Simulation summary

Calculations on a neutral Te antisite on the Se site (site 6 of 6) in Hf2Se3Te [P3m1] (relative to the pure elements, supercell of 36 atoms) with rVV10 yield a formation energy of 0.86 eV. Calculations on a neutral B interstitial in MgPd7Sb2As2 [C2/m] (48-atom cell, from the pure elements) with DFT (PBEsol) (remark: doubtful) yield a formation energy of 0.45 eV. With DFT (r2SCAN), we obtain for a neutral Nb-site vacancy (site 4 of 5) in Nb12InAl3 [Pmmm] (relative to the pure elements, supercell of 32 atoms) a formation energy of 2.06 eV. Calculations on neutral N at an interstitial site in RhIn5 [Pmma] (supercell of 24 atoms, under rhodium-rich conditions) with hybrid DFT (HSE06) (remark: doubtful: it includes the strain energy of another functional's geometry) yield a formation energy of 1.54 eV.